Formula & Case & Method & Remark & pre-modification mean ICOHP of the back bonds to S that survive, at surface Mo that becomes bonded to 1 added F [eV] & ⟨ICOHP⟩ of intact Mo–S backbonds, after modification, surface Mo with 1 added F [eV] \\
\hline
F/ML-MoS$_{2}$ at 5.7 F per nm² & 1.40 nm² cell & r2SCAN+rVV10 & a rebuilt layer, which a real surface needn't reach; from a provisional projection; its electronic state is in doubt & -3.46 & -3.68 \\